Calculated properties

When the silver indium tin sulfide Ag2In2SnS6 (space group #12) is calculated with r²SCAN, the calculated volume deformation potential of the minimum direct band gap is 13.2 eV.
We ran r²SCAN on the iron hafnium germanide Fe2HfGe (space group #225) and found that its calculated volume deformation potential of the minimum direct band gap is 0.92 eV, its logarithmic derivative of the magnetic moment with respect to volume is 61.6 and its B is 149 GPa.